hexagonal cadmium sulphide, +3% biaxial strain in the (0001) plane by PBEsol -> elastic strain energy 12.45 meV per atom, average in-plane normal stress (+ tensile, − compressive) 2.710 GPa
rock-salt magnesium selenide, +4.5% biaxial strain in the (110) plane by SCAN -> elastic strain energy 34.33 meV per atom, average in-plane normal stress (+ tensile, − compressive) 5.747 GPa
Zr2TiSSe5 [Cm], at 1 GPa by HSE06+D3(BJ) -> volume per atom 21.9 Å3/atom
RuSn2 [I4/mcm], -1.6% biaxial strain in the (100) plane by r²SCAN -> lowest Γ-point phonon frequency excluding acoustic modes (imaginary reported as negative) 66.81 cm-1